Computed values

Crystal  Case  Theory  Remark  Combined contribution of all arsenic atoms to the net spin magnetisation [electrons]  Combined contribution of all gallium atoms to the net spin magnetisation [electrons]  Combined contribution of all oxygen atoms to the net spin magnetisation [electrons]  Combined contribution of all tellurium atoms to the net spin magnetisation [electrons]
zincblende gallium(III) arsenide  pair made of an oxygen atom occupying an arsenic lattice site and a tellurium atom occupying an arsenic lattice site, q = +1, S = 1/2, approximately C1 symmetry  DD-PBE0 on HSE06 geometries  this charge is never the stable one  0.33  0.58  0.08  0.01